DFT results

At the rev-vdW-DF2 level, an ordered monolayer of the phosphonic acid C6H7O3P (R-PO(OH)2 → RPO3H* + H*, R = phenyl, H* on a surface anion) on bare β-Ga2O3(010) (2.91 molecules per nm², 2 per cell) (remark: protons moved, so the layer isn't quite the equation's product; includes a rearrangement of the surface) shows a ⟨N$_{bonds}$⟩ (molecule–surface) of 2.5 per molecule and an average distance from the adsorbate's O to the surface Ga atoms it is bonded to of 1.99 Å.
According to rev-vdW-DF2, the reaction TiF2* → TiF* + F* on Al-terminated Al3Ti(110) precovered with 10.7 C per nm² (1.4 nm² cell) (remark: this method missed its lab check on clean surfaces' barriers; the layer has a lower arrangement that the search missed; the saddle has no imaginary mode on a rigid slab; the surface itself rearranges; counts from the reactant's rearranged layer; the top may be too high, as its layer is in a higher form than the reactant's; may include a further rebuilding of the surface; the saddle is mainly another motion than the bond's breaking) has a transition-state energy relative to that on the clean surface, both referenced to the gas phase of -2.80 eV.
According to r2SCAN+rVV10 with HSE06 band edges, S on Te's site in rhombohedral Bi2Te3 (R-3m) (on the 6c site with 3 Bi + 2 Te neighbours at a mean 3.36 Å, with the pure elements as reservoirs) (remark: not checked against measurements) has a formation energy with the Fermi level at midgap of 0.00 eV and a lowest-formation-energy charge state at midgap of 0.00 e.
At the r²SCAN level, an O vacancy with added 2 H near the interface of monoclinic HfO2(001) on amorphous SiO2 (0.7 Å into the monoclinic HfO2 from interface 1) (remark: one site in one model; a metastable level in HSE06; the same calculation in HSE06 missed its lab check) shows a height of the +2/+1 charge-state transition level above the valence band maximum of monoclinic HfO$_2$ of 4.05 eV and a height of the +1/0 charge-state transition level above the valence band maximum of monoclinic HfO$_2$ of 1.68 eV.
According to r2SCAN+rVV10, the etch step Cl2(g) → 2 Cl (near the surface, with no covalent bond to it), with none of the surface's bonds parted (the first reaction of Cl2 near the C-C dimer bond of (*C)2(*CH)CH) on diamond(100)-(2×1), with one H on each dimer atom (1.01 nm² cell) (remark: its electronic state is in doubt) has a zero-point energy correction to the activation barrier, relative to the adsorbed state of -0.02 eV, a ΔZPE‡ (separated reactants → TS) of -0.01 eV and a difference in zero-point vibrational energy between the product and the separated reactants of -0.01 eV.
At the r2SCAN + harmonic transition-state theory level, interstitial B (B$_{i}$) diffusion in MoSi$_2$ (I4/mmm, tetragonal) (along [001], the fastest diffusion direction) (remark: not checked against measurements; most of the impurity would be trapped at vacancies, so a measured diffusivity would be lower) shows a log10 of the diffusion coefficient in m²/s at 100 °C of -38.5, a log10 of the diffusion coefficient in m²/s at 400 °C of -24.0, a log10 of the diffusion coefficient in m²/s at 800 °C of -17.2, an activation energy for diffusion from the Arrhenius slope at 400 °C of 2.41 eV and a log₁₀ of the diffusivity prefactor in m²/s at 400 °C of -5.9.
At the LDA on r2SCAN+rVV10 geometries level, a free-standing (001) film of 6 cation layers cut from antipolar orthorhombic (Pbca) Hf0.5Zr0.5O2 (indexed on a 10.0 × 5.2 × 5.1 Å cell, Hf and Zr in alternate planes, bare, doped with 2 Y for Hf and 1 O vacancy per 53 Å² cell, dopants in the second cation layer) (remark: the same calculation in r2SCAN+rVV10 missed its lab check; includes a lasting rearrangement of the host; includes a rearrangement of a face with the dopants in the middle) shows a segregation energy relative to the middle of the film (negative = favorable) of -0.607 eV per Y.
At the ωB97M-V//ωB97X-D3(BJ) level, gaseous PCl2(NiPr2) (name: dichloro(diisopropylamino)phosphine) (remark: the ion is at best metastable) shows a cation energy change on optimisation from the neutral molecule's geometry of -0.45 eV.
According to HSE, the Sn$_{In}$–O$_{i}$ complex in bixbyite In$_2$O$_3$ (Ia-3, cubic) (charge 0, spin 1/2, on the In site with 6 O at a mean 2.19 Å, about C1 symmetry, nucleus: In with 6 O at 2.09 to 2.21 Å, 3.84 Å from the atom with the most spin) (remark: this charge is never the stable one; the isotropic part lacks core polarization) has a ¹¹⁵In isotropic hyperfine constant of -41.2 MHz and an axial hyperfine parameter b for indium-115 (with A∥ = a + 2b) of 3.82 MHz.
According to TASK, interstitial H near the Si(001)/Si$_3$N$_4$ interface (depth of 0.4 Å in amorphous Si$_3$N$_4$ from interface 1, 1 N neighbor(s) in charge state +1, 1 Si neighbor(s) in charge state -1) (remark: one site in one model; its rebonding leaves an atom further out short of a bond; its depth differs with its charge; the same calculation in HSE06 missed its lab check) has an effective correlation energy U_eff at charge state 0 of -1.02 eV.
According to GGA-PBEsol, a triangular Cu_6 island on the (111) face of Cu (Fm-3m, cubic) (enclosed by triangular-microfacet (B) steps, one atom high on bulk lattice sites, without reconstruction, 6×6 slab supercell) has a relaxation energy (unrelaxed minus relaxed) of 0.18 eV, an average nearest-neighbor distance within the island of 2.451 Å and an average vertical distance above the clean terrace plane of 1.93 Å.
At the PBEsol ΔSCF on r2SCAN geometries level, O on C's site next to Si on C's site in 4H-SiC (P63mc) (4H polytype, charge +2, on the C site with 4 Si at 1.88 to 1.90 Å and the C site with 4 Si at 1.89 Å, atom: O with 3 Si at 1.87 to 1.88 Å, part of the defect) (remark: such values missed their lab check) shows an O 1s XPS chemical shift vs. O on the C site (q = +2) of -0.15 eV.
At the RPBE level, BaF2 (Fm-3m) (fluorite-type structure, in tension along [111], other stresses relaxed) (remark: the same calculation in r2SCAN missed its lab check) shows an ideal tensile strength σ$_{ideal}$ at the first Cauchy stress maximum of 3.25 GPa.
According to r2SCAN+rVV10, rock salt ZnO with Mn on 16.7% of the cation sites (stress-free, one quasi-random Zn40Mn8O48 cell) (remark: not checked against measurements) has a unit-cell edge length a of 4.283 Å.
According to PBE0-D3(BJ)/SMD//B3LYP-D4, the aqueous cleavage of the Si-O bond of Si(CH3)3-OSi(OH)3 (a cluster model of a silylated oxide or low-k film) by H3PO4 with H3O⁺ (3 further explicit waters, etchant at 1 mol/L, its parts already together, direct path with no adduct) (remark: this method missed its lab check) has a log10 of the reaction rate per bond in 1/s from the Eyring equation at 25 °C with the preassociated etchant complex at 1 M of -6.2.
At the RPBE//rev-vdW-DF2 level, HCOOH* + Cl* → HCOO* + HCl* on Mo(321) predosed to 7.2 Cl per nm² (cell cross-section 1.11 nm^2) (remark: not checked against measurements; the layer rearranges into a higher form than its reference, and a lower one may exist) shows a reaction energy relative to isolated adsorbed species, without coadsorbate interactions of 0.62 eV.
According to HSE06-D3//r2SCAN+rVV10, SiHMe3 adsorbed on bare hexagonal La2O3(0001) (coverage 0.83 per nm², reacted: split into SiC3H9 (on O) and H (on La), 1 Si-H bond opened) (remark: not checked against measurements; other products may be lower) has an E$_{ads}$ for reactive adsorption from the gas phase (negative if exothermic) of -1.07 eV.
According to DD-r2SCAN, the Ge$_{Si}$–Pt$_{Si}$ complex in c-Si (μ$_{tot}$(q = +1) = 1 μB, μ$_{tot}$(q = 0) = 0 μB) (remark: the spin is unsure; the pair isn't bound at some charges; such values missed their lab check) has a vertical emission energy for radiative capture of an electron by the defect in charge state +1 of 0.58 eV, a vertical optical ionization energy, electron to the conduction band, initial charge state 0 of 0.90 eV, a vertical photoluminescence energy for hole capture at charge 0 of 0.25 eV and a vertical absorption energy for exciting a valence band electron to the defect at charge +1 of 0.57 eV.
At the LAK on r2SCAN geometries level, a Ga atom (bonded to 4 O; 2.86 Å from the defect) at an O vacancy with one H 2.5 Å away (charge -1; as H on metal; the missing O was bonded to 1 Ga and 2 Zn; the metals nearest to the vacant site are Ga at 1.6 Å, Zn at 1.7 Å, Zn at 2.2 Å, Ga at 2.9 Å and Ga at 3.3 Å) in amorphous oxide of Ga and Zn in the atomic ratio 1:1 (remark: such values missed their lab check; a learned potential made the glass; metals trap two of the electrons; the sign means little, as η is near 1) shows a ⁷¹Ga C_Q of 22.2 MHz.
At the transition-state theory with Eckart tunneling on ωB97M-V//ωB97X-D3(BJ) level, the gas-phase oxidative addition Ir(MeCp) + H2S → IrH(MeCp)(SH) (remark: this method missed its lab check on rates; in ωB97M-V at 300 °C it's limited by collisions, so only an upper bound; needs a change of spin, so may be far slower; overstated, as the saddle lies below the reactants; may be far slower at low pressure; strong spin-orbit coupling is left out) shows a base-10 logarithm of the bimolecular rate constant in cm³ molecule⁻¹ s⁻¹ for the triplet path at 100 °C in the high-pressure limit of -9.4, a base-10 logarithm of the bimolecular rate constant in cm³ molecule⁻¹ s⁻¹ for the triplet path at 200 °C in the high-pressure limit of -9.3, a base-10 logarithm of the bimolecular rate constant in cm³ molecule⁻¹ s⁻¹ for the triplet path at 300 °C in the high-pressure limit of -9.3 and a base-10 logarithm of the bimolecular rate constant in cm³ molecule⁻¹ s⁻¹ for the triplet path at 400 °C in the high-pressure limit of -9.3.
According to HSE06 on r2SCAN+rVV10 geometries, Se-site-doped 2H-WSe$_2$ (P63/mmc) with an atomic ratio Sb/(Se + Sb) of 2.08% (6.7×10²⁰ cm⁻³) (layered crystal in bulk form, neutral dopant superlattice, r2SCAN+rVV10 cell parameters of the undoped host, SOC excluded) (remark: not checked against measurements; the sampled k-points may miss some valleys) has an energy difference between the valence band edge and the Fermi level (E$_v$ − E$_F$) of 0.256 eV and a distance of the Fermi level below the bottom of the conduction band of 1.670 eV.
According to GGA-PBEsol, diffusion of the interstitial Al along the Σ5 (210)[001] symmetric tilt grain boundary in rock-salt TiN (remark: not checked against measurements) has a migration barrier E$_m$, [001] direction of 0.42 eV.
At the rev-vdW-DF2 level, an ordered monolayer of the thiol C12H26S (R-SH → RS* + ½ H2, R = dodecyl) on clean Ni(111) single-crystal surface (areal density 4.81 nm⁻², 1-molecule supercell) (remark: this kind of calculation missed its lab check) shows a molecular layer thickness, taken as the vertical distance from the uncoated surface's top atom to the layer's top atom, H not counted of 14.9 Å.
According to r2SCAN+rVV10, a bilayer of boron phosphide on WSSe (S-W-Se from the bottom) with its upper layer shifted 5/6 of the cell's long diagonal from AbA Ac stacking (sites lettered from the bottom, anions in capitals, strained to a common lattice, AbA Ba is at 1/3) (remark: not checked against measurements) has a relative energy with respect to AbA Ba stacking of 7.97 meV per unit cell, a perpendicular distance between facing atomic planes of neighbouring layers of 3.711 Å and an electrostatic potential step Δφ across the slab (vacuum above minus below) of 793.2 mV.